Simulation summary

Q: What does r2SCAN+U give for NiSn(PO4)2 (space group P21/m)?
A: The P 3p orbital occupancy per atom is 1.1, the occupied P 3p band center relative to the valence band maximum is -5.31 eV, the O 2p orbital occupancy per atom is 5.0 and the occupied O 2p band center relative to the valence band maximum is -3.16 eV.

Q: What does r2SCAN+U give for BiO₆PbPu (space group P-31c)?
A: The Bi 6p orbital occupancy per atom is 1.2, the occupied Bi 6p band center relative to the valence band maximum is -3.66 eV, the Pu 6d orbital occupancy per atom is 1.6, the occupied Pu 6d band center relative to the valence band maximum is -3.62 eV, the Pu 5f orbital occupancy per atom is 4.7 and the occupied Pu 5f band center relative to the valence band maximum is -1.97 eV.

Q: What does DFT (r2SCAN) give for B₆In₄O₁₅ (space group R3)?
A: The In 5s orbital occupancy per atom is 0.5, the occupied In 5s band center relative to the valence band maximum is -5.48 eV, the In 5p orbital occupancy per atom is 0.7, the occupied In 5p band center relative to the valence band maximum is -4.05 eV, the B 2p orbital occupancy per atom is 1.0 and the occupied B 2p band center relative to the valence band maximum is -4.47 eV.

Task: estimate the DFT (r2SCAN) result for Ca3N4 (space group C2/m).
Answer: N 2p orbital occupancy per atom 4.0 and barycentre of the filled part of the N 2p band referenced to the Fermi energy -3.31 eV

Task: estimate the DFT (r2SCAN) result for GdInMg (space group P-62m).
Answer: Gd 5d orbital occupancy per atom 2.2, barycentre of the filled part of the Gd 5d band referenced to the Fermi energy -1.81 eV, Gd 4f orbital occupancy per atom 7.0, barycentre of the filled part of the Gd 4f band referenced to the Fermi energy -5.94 eV, In 5s orbital occupancy per atom 1.3 and barycentre of the filled part of the In 5s band referenced to the Fermi energy -5.89 eV

Task: estimate the DFT (r2SCAN) result for CaCo₈La₃P₈ (space group P4/mmm).
Answer: La 5d orbital occupancy per atom 2.2, La 4f orbital occupancy per atom 0.2, barycentre of the filled part of the La 4f band referenced to the Fermi energy -1.88 eV, Co 3d orbital occupancy per atom 8.0, barycentre of the filled part of the Co 3d band referenced to the Fermi energy -2.27 eV and P 3p orbital occupancy per atom 3.7

Task: estimate the r2SCAN+rVV10 result for C₁₅H₈Br₂O₃ (space group P-1).
Answer: Br 4p orbital occupancy per atom 5.0 and occupied Br 4p band center relative to the valence band maximum -2.54 eV

Q: What does DFT (r2SCAN) give for Gd₅Pt₃ (space group P6₃/mcm)?
A: The Gd 5d orbital occupancy per atom is 2.1, the barycentre of the filled part of the Gd 5d band referenced to the Fermi energy is -2.37 eV, the Gd 4f orbital occupancy per atom is 7.0, the barycentre of the filled part of the Gd 4f band referenced to the Fermi energy is -5.63 eV, the Pt 5d orbital occupancy per atom is 8.9 and the barycentre of the filled part of the Pt 5d band referenced to the Fermi energy is -3.64 eV.

Q: What does r2SCAN+rVV10 give for CuRb₂TaTe₄ (space group Fddd)?
A: The Rb 4p orbital occupancy per atom is 6.0, the occupied Rb 4p band center relative to the valence band maximum is -11.67 eV, the Cu 3d orbital occupancy per atom is 9.8, the occupied Cu 3d band center relative to the valence band maximum is -2.54 eV, the Ta 5d orbital occupancy per atom is 3.9 and the occupied Ta 5d band center relative to the valence band maximum is -2.63 eV.

Q: What does DFT (r2SCAN) give for MnAuSe2 (space group R-3m)?
A: The Mn 3d orbital occupancy per atom is 5.3, the barycentre of the filled part of the Mn 3d band referenced to the Fermi energy is -3.41 eV, the Au 5d orbital occupancy per atom is 9.6, the barycentre of the filled part of the Au 5d band referenced to the Fermi energy is -3.11 eV, the Se 4p orbital occupancy per atom is 4.7 and the barycentre of the filled part of the Se 4p band referenced to the Fermi energy is -3.34 eV.

Q: What does DFT (r2SCAN) give for MgNa₆O₁₆S₄ (space group P2₁/c)?
A: The S 3p orbital occupancy per atom is 1.2, the occupied S 3p band center relative to the valence band maximum is -5.90 eV, the O 2p orbital occupancy per atom is 5.0 and the occupied O 2p band center relative to the valence band maximum is -2.58 eV.

Q: What does DFT (r2SCAN) give for InPt₄Sm (space group F-43m)?
A: The In 5p orbital occupancy per atom is 1.8 and the barycentre of the filled part of the In 5p band referenced to the Fermi energy is -4.18 eV.

Task: estimate the DFT (r2SCAN) result for In₁₃Mg₃ (space group P4/mmm).
Answer: In 5s orbital occupancy per atom 1.3, barycentre of the filled part of the In 5s band referenced to the Fermi energy -4.80 eV, In 5p orbital occupancy per atom 2.0 and barycentre of the filled part of the In 5p band referenced to the Fermi energy -3.50 eV

Task: estimate the DFT (r2SCAN) result for KRh2P2 (space group I4/mmm).
Answer: K 3p orbital occupancy per atom 6.0, barycentre of the filled part of the K 3p band referenced to the Fermi energy -15.20 eV, Rh 4d orbital occupancy per atom 8.2, barycentre of the filled part of the Rh 4d band referenced to the Fermi energy -4.05 eV, P 3p orbital occupancy per atom 3.6 and barycentre of the filled part of the P 3p band referenced to the Fermi energy -4.52 eV

Task: estimate the DFT (r2SCAN) result for Sc3Zr2TiN6 (space group C2/m).
Answer: N 2p orbital occupancy per atom 4.2 and barycentre of the filled part of the N 2p band referenced to the Fermi energy -4.66 eV

Task: estimate the r2SCAN+rVV10 result for Ba₂CeHgSe₅ (space group Cmc2₁).
Answer: Ba 5p orbital occupancy per atom 6.0, occupied Ba 5p band center relative to the valence band maximum -12.39 eV, Ce 5d orbital occupancy per atom 2.2, Ce 4f orbital occupancy per atom 1.0, occupied Ce 4f band center relative to the valence band maximum -1.02 eV and Hg 5d orbital occupancy per atom 9.9